Calculated properties

r2SCAN meta-GGA predicts that an In atom (bonded to 5 O; 2.97 Å from the defect) at an O vacancy holding one H (charge -1; as H on metal; the missing O was bonded to 1 In, 1 Ga and 2 Zn; nearest metals Ga at 1.2 Å, Ga at 1.7 Å, Ga at 2.8 Å, Zn at 3.0 Å and In at 3.3 Å) in amorphous InGaZnO₄ cooled from the melt at 3 K/ps (remark: not checked against measurements; a learned potential made the glass; it may ionize in a larger cell; metals trap two of the electrons, and in HSE06 such forms are almost never as stable as charge +1; without the cell's charged background, about 0.2 eV higher per unit of positive charge; with the core hole its sign may differ) has an initial-state In 1s binding-energy shift (relative to its element's mean in the defect-free film) of -0.14 eV and an initial-state In 1s binding-energy shift (relative to the same atom without the defect) of 0.09 eV.
r2SCAN meta-GGA predicts that an In atom (neighbours O at 2.07, 2.12, 2.18 and 2.19 Å; H at 1.78 Å; nearest metal Zn at 3.20 Å; 1.78 Å from the defect) at interstitial H (charge -1; as H on metal; nearest metals In at 1.8 Å, Zn at 1.8 Å, Ga at 2.8 Å, In at 2.9 Å and Zn at 3.0 Å) in amorphous 4:2:3 indium-gallium-zinc oxide (remark: not checked against measurements; a learned potential made the glass; usually not the lowest form at this charge; without the cell's charged background, about 0.2 eV higher per unit of positive charge; with the core hole its sign may differ) has an initial-state In 1s binding-energy shift (relative to its element's mean in the defect-free film) of 0.08 eV and an initial-state In 1s binding-energy shift (relative to the same atom without the defect) of -0.20 eV.